DFT results

| Formula | Space group | Method | Surface formation energy [J m⁻²] |
|---|---|---|---|
| KYO₂(0001) surface | R3̄m | r2SCAN+rVV10 | 0.92 |